DFT (PBEsol) gives BaAgSi6 (space group P4/mmm) a ΔH$_f$ of 0.01 eV/atom.
rVV10 gives C$_{18}$H$_{19}$Cl$_2$FeN$_6$O$_3$S$_2$ (space group Cc) (remark: doubtful: the run may have ended in a false, metastable or unconverged electronic or spin state) a ΔH$_f$ of -0.21 eV/atom.
MACE-MPA-0 (machine-learned potential) gives TiO$_2$-II a ΔH$_f$ of -3.17 eV/atom. Measurements on TiO2 (phase not stated) find a formation enthalpy of -944.7 kJ/mol (298 K).
MACE-MPA-0+D3(BJ) (machine-learned potential) predicts that tetragonal SrC$_2$ has a ΔH$_f$ of -0.04 eV/atom. As measured, SrC2 (I4/mmm) has a formation enthalpy of -18 kcal/mol (298 K).